Computed values

Within PBEsol, Zr3VCN3 (P4/mmm) (remark: not the ground state) is found to have a bulk elastic modulus of 259 GPa.
Pt3Pd7 (Amm2) was studied in EAM (force field), where its bulk elastic modulus equals 223 GPa.
Within PET-MAD-S 1.6 (machine-learned potential), NaBi2S3F (P2_1/m) is found to have a bulk elastic modulus of 37 GPa.
KTaO2 (P6_3/mmc) was studied in SevenNet-0+D3(BJ) (machine-learned potential), where its bulk elastic modulus equals 148 GPa.
In5Au2SnSb (Imm2) was studied in PET-OMat-S (machine-learned potential) (remark: doubtful: it relaxed to a cell whose proportions differ from the given one's by over 8%), where its bulk elastic modulus equals 42 GPa.
Within vdW-DF2, Cs2TlAlCl6 (Fm-3m) is found to have a bulk elastic modulus of 28 GPa.
Within r2SCAN, MgSbTe2Br (C2/m) (using the MgSbTe2I cell parameters) is found to have a bulk elastic modulus of 15 GPa.
Within HSE06, Sc4ZrAu (P4/mmm) is found to have a bulk elastic modulus of 68 GPa.